DFT results

## Ba₂LaTaO₆ [C2/m], neutral oxygen vacancy
DFT-r2SCAN results
change in total supercell magnetisation on introducing a vacancy: 0.00 Bohr magnetons

## Fe₃Co₄Si [I4/mmm], neutral iron vacancy
DFT-r2SCAN results
change in total supercell magnetisation on introducing a vacancy: -6.19 Bohr magnetons

## ZnIn₂SnO₆ [R3], neutral zinc vacancy
DFT-r2SCAN results
change in total supercell magnetisation on introducing a vacancy: 2 Bohr magnetons

## SrLa₂Se₄ [I4̄2d], neutral lanthanum vacancy
r2SCAN+rVV10 results
change in total supercell magnetisation on introducing a vacancy: 1 Bohr magnetons

## LaAuZn3 [Cmcm], neutral Zn vacancy
DFT-r2SCAN results
change in total supercell magnetisation on introducing a vacancy: 0.00 Bohr magnetons

## B2 ScPd, neutral scandium vacancy
DFT-PBEsol results
change in total supercell magnetisation on introducing a vacancy: 0.00 Bohr magnetons

## 211 MAX phase Ta₂AlC, neutral aluminum vacancy
DFT-r2SCAN results
change in total supercell magnetisation on introducing a vacancy: 0.00 Bohr magnetons

## Cu3Ru4O12 [Im-3], neutral O vacancy
DFT-r2SCAN results
change in total supercell magnetisation on introducing a vacancy: -0.11 Bohr magnetons

## Ge₄SeS₃ [P1̄], neutral sulfur vacancy
DFT-r2SCAN results
change in total supercell magnetisation on introducing a vacancy: 0.00 Bohr magnetons

## Ac₂Ir [Pnma], neutral iridium vacancy
DFT-r2SCAN results
change in total supercell magnetisation on introducing a vacancy: 0.00 Bohr magnetons

## Cu₂HgSnTe₃Se [Cm], neutral copper vacancy
r2SCAN+rVV10 results
change in total supercell magnetisation on introducing a vacancy: 0.00 Bohr magnetons

## wurtzstannite Cu₂CdGeS₄, neutral sulfur vacancy
DFT-HSE06 results
change in total supercell magnetisation on introducing a vacancy: 0.00 Bohr magnetons

## D022 TaPd₃ [I4/mmm], neutral palladium vacancy
DFT (LDA) results
change in total supercell magnetisation on introducing a vacancy: 0.00 Bohr magnetons

## Rb₂HgSe₂ [Ibam], neutral selenium vacancy
r2SCAN+rVV10 results
change in total supercell magnetisation on introducing a vacancy: 0.00 Bohr magnetons

## NaInSn₂ [P2₁2₁2₁], neutral indium vacancy
r2SCAN+rVV10 results
change in total supercell magnetisation on introducing a vacancy: 0.00 Bohr magnetons

## InAsTe [Pnma], neutral indium vacancy
r2SCAN+rVV10 results
change in total supercell magnetisation on introducing a vacancy: 1 Bohr magnetons

## U₂Pt₂Cd [P4/mbm], neutral uranium vacancy
DFT-r2SCAN results
change in total supercell magnetisation on introducing a vacancy: 2.99 Bohr magnetons

## Cu₃Ta₇O₁₉ [P6₃/m], neutral oxygen vacancy
DFT-r2SCAN results
change in total supercell magnetisation on introducing a vacancy: 0.00 Bohr magnetons

## Ba₂Pd₂Ge [Fdd2], neutral barium vacancy
DFT-r2SCAN results
change in total supercell magnetisation on introducing a vacancy: 0.00 Bohr magnetons

## scheelite-type CaMoO₄, neutral oxygen vacancy
DFT-HSE06 results
change in total supercell magnetisation on introducing a vacancy: 0.00 Bohr magnetons

## Cd₄ZnS₅ [I4̄], neutral cadmium vacancy
r2SCAN+rVV10 results
change in total supercell magnetisation on introducing a vacancy: 0.00 Bohr magnetons

## MnB₂O₄ [Pbcn], neutral oxygen vacancy
r2SCAN+U results
change in total supercell magnetisation on introducing a vacancy: 0.00 Bohr magnetons

## AuBi₂ [Pa3̄], neutral bismuth vacancy
DFT-r2SCAN results
change in total supercell magnetisation on introducing a vacancy: 0.00 Bohr magnetons

## CaNiIr [Imma], neutral calcium vacancy
DFT-r2SCAN results
change in total supercell magnetisation on introducing a vacancy: -0.71 Bohr magnetons

## La₄IrAg [F4̄3m], neutral iridium vacancy
DFT-r2SCAN results
change in total supercell magnetisation on introducing a vacancy: 0.00 Bohr magnetons

## La3B2N3 [P2/m], neutral N vacancy
DFT-r2SCAN results
change in total supercell magnetisation on introducing a vacancy: 0.00 Bohr magnetons

## CuPdAsSe₂ [P2₁/c], neutral selenium vacancy
DFT-r2SCAN results
change in total supercell magnetisation on introducing a vacancy: 0.00 Bohr magnetons

## Y6GaTe2S3 [C2/m], neutral Ga vacancy
r2SCAN+rVV10 results
change in total supercell magnetisation on introducing a vacancy: 0.00 Bohr magnetons

## HoPtSb [F-43m], neutral Pt vacancy
DFT-r2SCAN results
remark: 4f moments left out
change in total supercell magnetisation on introducing a vacancy: 0.00 Bohr magnetons

## half-Heusler ZrPdSn, neutral palladium vacancy
r2SCAN+rVV10 results
change in total supercell magnetisation on introducing a vacancy: 0.00 Bohr magnetons

## Hf₂Rh₃In₂ [R3̄m], neutral indium vacancy
DFT-r2SCAN results
change in total supercell magnetisation on introducing a vacancy: 0.00 Bohr magnetons

## SnGeSe₂ [Pmc2₁], neutral selenium vacancy
r2SCAN+rVV10 results
change in total supercell magnetisation on introducing a vacancy: 0.00 Bohr magnetons